With r2SCAN, we obtain for Ba4In3Sn (Pmm2, No. 25) a cell volume per atom of 41.3 Å3/atom.